| Formula | Symmetry | Theory | Shear modulus [GPa] | Young's modulus [GPa] | Poisson ratio | Density [g/cm³] | Hydrostatic bulk modulus [GPa] | Universal anisotropy index |
|---|---|---|---|---|---|---|---|---|
| Sc4Ag2InAl | R-3m | r2SCAN | 39.1 | 101 | 0.30 | 5.41 | 82.8 | 1.5 |
| La4PdO7 | C2/m | r2SCAN | 56.7 | 148 | 0.31 | 6.92 | 119 | 1.1 |
| Y5IrAg4 | P4/mmm | r2SCAN | 30.1 | 80.4 | 0.33 | 7.72 | 80.9 | 0.16 |
| LaSe2 | P4/nmm | r2SCAN+rVV10 | 36.0 | 93.1 | 0.29 | 6.43 | 75.6 | 0.16 |